1. Ti3CrN4 (space group R-3m): PBEsol+DMFT theoretical band gap 0.00 eV